Formula; Symmetry; Case; Theory; Remark; Maximum zone-center phonon frequency (no LO-TO splitting) [cm^-1]
SnSi3Ge6; Cm; +1.12% shear strain between [010] and [100]; HSE06; without LO-TO splitting; 406
CaRh3Ga2; P6/mmm, no. 191; -; HSE06; without LO-TO splitting; 288
ordered Sn0.5Ge1.5O3; R3, no. 146; external pressure of 0.5 GPa; optB88-vdW; without LO-TO splitting; 604
Ga6Se5S; P3m1, no. 156; uniaxially strained by +0.8% along [1-100]; HSE06+D3(BJ); without LO-TO splitting; 338